Computed values

Calculations on an O atom (bonded to 1 In and 3 Zn; 3.82 Å from the defect) at an O vacancy holding one H (charge -1; as H on metal; the missing O was bonded to 2 In and 2 Zn; nearest metals Zn at 1.8 Å, In at 1.9 Å, In at 1.9 Å, Zn at 2.5 Å and Zn at 3.1 Å) in non-crystalline In–Ga–Zn oxide with [In]:[Ga]:[Zn] = 5:1:6 with HSE06 on r2SCAN geometries (remark: such values missed their lab check; a learned potential made the glass; the structure isn't a minimum in HSE06; metals trap two of the electrons, and in HSE06 such forms are almost never as stable as charge +1; the sign means little, as η is near 1) yield a C_Q(¹⁷O) of 0.97 MHz.
With HISS, we obtain for the Mn_Si defect in sinoite (disilicon dinitride oxide) (spin state with total moment 3 μB for defect charge 0 and 4 μB for defect charge -1) (remark: such values missed their lab check) a PL FWHM (0 K, electron capture, initial charge 0) of 0.67 eV and a full width at half maximum of the emission band at 0 K for hole capture at charge -1 of 0.60 eV.
With HSE06 on r2SCAN geometries, we obtain for an extra Sn atom in silicon-rich hydrogenated amorphous silicon nitride (SiN:H) with 13% H (charge +4, Fermi level at mid-gap, mean over cells' lowest sites) (remark: not checked against measurements; the glass is a bond-switching model) a solution energy relative to an isolated Sn atom of 3.95 eV.
Calculations on the As_i defect in wurtzite aluminum nitride (zero net charge, N↑ − N↓ = 1) with r2SCAN + T-matrix (remark: not checked against measurements; leaves out scattering by the defect's spin or reorientation) yield a lowest-lying phonon scattering resonance frequency, phase-shift derived, sharp or broad of 3.4 THz.
Calculations on the gas-phase dissociation P(SMe)3⁻ → P(SMe)2⁻ + SMe with ωB97M-V//ωB97X-D3(BJ) (remark: not checked against measurements) yield a dissociation energy at 0 K of 1.03 eV.
Calculations on Mo(C6H6)2 on H-precovered Mo(321) (10.8 H/nm²) (slab area 1.67 × 10⁻¹⁴ cm² per cell) with rev-vdW-DF2 (remark: this method missed its lab check on clean surfaces; an adsorbate's ring lies on the surface, and has nearly left its metal) yield an E_ad (negative = bound) of -3.35 eV and an adsorption energy difference from the bare surface (positive if weaker) of 1.95 eV.
Calculations on an excess Ni atom in non-crystalline Y2Si2O7 (+1 charge state, Fermi level at the middle of the gap, averaged over supercells using the most stable site in each) with r2SCAN meta-GGA (remark: not checked against measurements; a learned potential made the glass) yield an E_sol vs. bulk Ni of 1.42 eV and a solution energy relative to an isolated Ni atom of -3.17 eV.
Calculations on the Sc_Ga defect in zinc-blende gallium phosphide (space group No. 216) with DD-RSH-CAM yield a stable dopant charge state q (the only one) of 0.00 e.